Computed values

rev-vdW-DF2 run on Ru(CH₂CHCH₂)* + O* -> Ru(CH₂CHCH)* + OH* on Ru (0001) (remark: this method puts whole depositions too far uphill) finished: reaction energy with each species adsorbed separately = 0.48 eV